Simulation summary

compound, space group, case, functional, remark, result
MgV3O(PO4)3, P21/m, -, r2SCAN+U, -, ΔEf -2.6 eV/atom
monoclinic CH4NaO7P2Sm, P21/c, -, r2SCAN+rVV10, -, elastic constant C46 0.4 GPa
orthorhombic SrCoGa4, Pmma, -, r2SCAN, -, Co–Ga nearest-neighbor distance 2.28 Å; Sr–Co nearest-neighbor distance 3.15 Å
monoclinic Cs2TaBr4F2, C2/m, -, HSE06, -, calculated minimum vertical gap between the valence and conduction bands 2.55 eV
triclinic C15H10BrClO3S, P-1, -, r2SCAN+rVV10, -, average volume per atom 11 A^3/atom
rhombohedral Mg3Ni2Sn2, R-3m, -, r2SCAN, -, calculated Eg 0.0 eV
monoclinic Mg3In4Bi, C2/m, -, r2SCAN, -, Mg–In nearest-neighbor distance 3.17 Å; first-neighbor distance r(In–In) 3.18 Å; Mg–Bi nearest-neighbor distance 3.20 Å
trigonal MnSnTeO6, P321, -, r2SCAN+U, -, site-averaged Mn spin moment (incl. induced contributions) 5 Bohr magnetons
Sr2CaZn2Ge2, R-3m, -, r2SCAN+rVV10, -, Vzz at the Sr nucleus -1.60 ×10²¹ V/m²; EFG asymmetry (Sr) 0.00; absolute value of the nuclear quadrupole coupling constant of strontium 11.8 MHz; highest Sr NQR frequency 1.96 MHz; Vzz at the Ca nucleus 0.07 ×10²¹ V/m²; EFG asymmetry (Ca) 0.00
monoclinic MnBO3, P21/m, -, HSE06, -, calculated minimum vertical gap between the valence and conduction bands 2.97 eV
tetragonal LaIr2Al9, I41/amd, 193Ir Mössbauer spectrum, r2SCAN, -, Ir Mössbauer shift δ (w.r.t. Ir metal) 0.46 mm/s
orthorhombic BaLaAgSe3, Pnma, -, r2SCAN+rVV10, -, mean Bader atomic volume of silver 20.4 Å3; mean Bader atomic volume of barium 26.7 Å3; mean Bader atomic volume of lanthanum 22.4 Å3; mean Bader atomic volume of selenium 32.3 Å3
monoclinic Tl3CeMn2Se6, C2/m, -, r2SCAN+rVV10, -, abs(m_spin) on Ce (SOC) 0.36 Bohr magnetons; abs(m_spin) on Mn (SOC) 4.17 Bohr magnetons; spin contribution to the total magnetic moment with SOC 8.98 μB per formula unit
tetragonal Cs2KRuO4, I-4, -, r2SCAN shifted to the HSE06 gap, -, refractive index for 589 nm light polarised normal to the c axis 2.04; index of refraction for c-polarized light (589 nm) 1.87
orthorhombic Mg8InAl2, Imm2, -, r2SCAN, -, Vzz at the In nucleus -3.60 ×10²¹ V/m²; EFG asymmetry (In) 0.06; absolute value of the nuclear quadrupole coupling constant of indium 67.3 MHz; highest In NQR frequency 11.2 MHz; Vzz at the Al nucleus 0.80 ×10²¹ V/m²; EFG asymmetry (Al) 0.45
tetragonal ordered LaIn0.2Al0.8, P4/mmm, -, r2SCAN, "metallic, and in good metals electrons carry most of the heat", ratio of bulk to shear moduli (K/G) 1.77; longitudinal speed of sound 4.09 km s⁻¹; shear wave velocity 2.32 km s⁻¹; mean acoustic wave velocity 2.58 km s⁻¹; θD 252 K; minimum lattice thermal conductivity 0.52 W m⁻¹ K⁻¹